First-principles data

We ran r2SCAN on BaGa<sub>2</sub>Pd<sub>2</sub>Y in P-3m1, No. 164 and found that its K<sub>0</sub> is 65 GPa.